DFT results

In the lab, CdS (F-43m) shows an electronic permittivity of 5.27 (zincblende). zinc-blende CdS was studied in r²SCAN, where its high-frequency dielectric constant ε∞ equals 5.50, its min ω_opt(Γ) equals 228 cm-1 and its max. Gamma-point phonon frequency (incl. LO/TO splitting) equals 293 cm-1.
Fe2Co4GaSi in P4/mmm was studied in GGA-PBEsol, where its ρph(300 K) along the most conductive axis equals 6.46 μΩ·cm, its mean current spin polarization ⟨P⟩ (e-ph scattering only) equals 77 %, its abs(mean current spin polarization), e–ph scattering only equals 77 % and its phonon-limited current spin polarization P, maximized over direction equals 77 %.
a (10-11)-oriented 3R-CaSi2 surface was studied in r2SCAN+rVV10, where its surface energy σ equals 1.16 J/m^2.
Within r2SCAN+rVV10, a (13-1)-oriented Ag2SbSe3 surface in C2/m (remark: perhaps lowered by a distortion) is found to have a surface energy σ of 0.20 J/m^2.
Experiment gives RuP2 (Pnnm) a density of 6.256 g/cm³ (loellingite, 298 K). Within HSE, marcasite RuP2 is found to have a computed Eg (direct) of 1.80 eV, a theoretical density of 6.32 g/cm³ and a decomposition energy ΔEd (compound minus competing phases) of -86 meV per atom.
Within G0W0 from r2SCAN, with spin-orbit coupling where it matters, at 300 K, Zn2Si2As3P in C2 is found to have a G0W0 electron density-of-states effective mass of 0.66 mₑ.
Within HSE, Ag2MgGeO4 in I-4 is found to have a ΔHf of -1.39 eV per atom.
Within r2SCAN+rVV10, Sc2SiTe in R-3m is found to have an elastic shear modulus of 45 GPa and an E of 112 GPa.
Within GGA-PBEsol, YCo2Ge2 in I4/mmm is found to have a total magnetic moment per atom of 0.00 μB per atom.
a (132)-oriented Sc3Ni3Zn surface in Cmcm (ISPIN = 1) was studied in r²SCAN, where its surface energy σ equals 1.70 J/m^2.
Within r²SCAN, the (001) surface of Sr3Ga2P4 in C2/c is found to have a surface energy σ of 0.67 J/m^2.
Within r2SCAN+U, K4Ni3O6 in P1 is found to have a computed Eg (direct) of 0.90 eV.